We ran r2SCAN ΔSCF on a substitutional Na atom (Na_{C}) in cubic diamond (C) (charge -3, atom: C with 3 C at 1.46 Å and 1 Na at 1.89 Å, 1.9 Å from the defect) (remark: such values missed their lab check; one k-point can split like atoms by about 0.3 eV) and found that its C 1s core-level shift relative to the perfect crystal is -6.03 eV, its initial-state C 1s binding-energy shift with respect to the pristine crystal is -5.98 eV and its core-hole screening component of the carbon 1s XPS chemical shift vs. the defect-free crystal is -0.05 eV.
When a C atom (bonded to 3 H and N; one of 2 alike) of intact adsorbed HNMe2 on a-SiO₂ (4.1 F/nm²) (0.69 nm⁻² coverage) is calculated with PBEsol ΔSCF on r2SCAN+rVV10 geometries (remark: not checked against measurements; one small patch, and a learned potential made the glass; the surface is metastable, as it has a lower form), the ΔBE(C 1s) relative to C bonded to 3 H and N in HNMe2(g) is 0.87 eV.
When a C atom (in a molecule with no bond to the surface; bonded to 3 H and C; one of 3 alike) of intact adsorbed (3-aminopropyl)triethoxysilane on hydroxyl-covered (0001) face of alpha-Al₂O₃ bearing 15.3 bridged OH groups per square nanometre (0.73 nm⁻² coverage) is calculated with r2SCAN ΔSCF on r2SCAN+rVV10 geometries (remark: not checked against measurements), the core-level C 1s binding-energy shift (relative to C bonded to 3 H and C in gaseous APTES) is -0.26 eV, the initial-state part of the C 1s shift (relative to C bonded to 3 H and C in gaseous APTES) is 0.55 eV and the final-state (screening) part of the C 1s shift (relative to C bonded to 3 H and C in gaseous APTES) is -0.81 eV.
When a C atom (bonded to 3 H and C; one of 3 alike) of intact adsorbed tBuCOOH on adsorbate-free Ru(0001) (0.99 nm⁻² coverage) is calculated with RPBE ΔSCF on r2SCAN+rVV10 geometries (remark: not checked against measurements; the hole is probably overscreened in this small cell; a charge-transfer final state, so the main line may lie higher), the core-level C 1s binding-energy shift (relative to C bonded to 3 H and C in gaseous tBuCOOH, a mean over 3 such atoms, after adding the adsorbate-free surface's work function) is -0.05 eV.